{"formula": "ordered Sn0.25Ge0.25Si0.5", "sg": "I-42d", "xc": "HSE06", "computed least direct gap [eV]": 1.21}
{"formula": "WScN3", "sg": "R3c", "xc": "HSE06", "computed least direct gap [eV]": 2.50}
{"formula": "scandium oxide", "sg": "R-3c", "xc": "HSE06", "computed least direct gap [eV]": 6.19, "density [g/cm³]": 3.94, "energy above competing phases [meV/atom]": 40, "lab value": "Sc2O3 (Ia-3): band gap = 5.9 eV (single crystal); Sc2O3 (body-centred cubic, Ia-3): density = 3.864 g/cm³"}
{"formula": "BiLi3O4", "sg": "Pmn2_1", "xc": "HSE06", "computed least direct gap [eV]": 2.96}